## SnB2O4 [Pbcn]
DFT (r2SCAN) results
E_form: -2.2 eV atom⁻¹

## trigonal Ti6C5Sb [P-3m1]
DFT (r2SCAN) results
E_form: -0.9 eV atom⁻¹

## rhombohedral Al2NiMn [R-3m]
DFT (r2SCAN) results
E_form: -0.5 eV atom⁻¹

## InGaN2 [P-4m2]
hybrid DFT (HSE06) results
E_form: -0.2 eV atom⁻¹

## orthorhombic Lu6CoV5O24 [Imm2]
r2SCAN+U results
E_form: -2.9 eV atom⁻¹

## triclinic PtSb32O47 [P1]
r2SCANh results
E_form: -1.3 eV atom⁻¹

## tetragonal SnRu2P2 [I4/mmm]
r2SCAN+rVV10 results
E_form: -0.4 eV atom⁻¹

## trigonal V14SiCH3Se28 [P3]
r2SCAN+rVV10 results
E_form: -0.8 eV atom⁻¹

## triclinic Bi2Si4O11 [P1]
DFT (r2SCAN) results
E_form: -2.5 eV atom⁻¹

## GaCl2 [Pnna]
r2SCAN+rVV10 results
E_form: -1.2 eV atom⁻¹
observed: formation enthalpy -168.2 kcal/mol for Ga2Cl4

## orthorhombic TiMn2Sr6Ge3O18 [Pmmm]
DFT (r2SCAN) results
E_form: -2.7 eV atom⁻¹

## Rb2SiO3 [Cmce]
hybrid DFT (HSE06) results
E_form: -2.3 eV atom⁻¹
observed: Rb2SiO3 (phase not stated): formation enthalpy -366.38 kcal/mol (298 K)

## trigonal Zn4Be7Cu [P-3m1]
DFT (r2SCAN) results
E_form: 0.0 eV atom⁻¹

## orthorhombic ordered Ga0.5Al0.5As [Pna21]
hybrid DFT (HSE06) results
E_form: -0.5 eV atom⁻¹

## orthorhombic AlMoTi2 [Pmma]
DFT (r2SCAN) results
E_form: -0.3 eV atom⁻¹

## trigonal W4Zr3Hf3N6S8Cl4F2 [P3]
DFT (r2SCAN) results
E_form: -1.8 eV atom⁻¹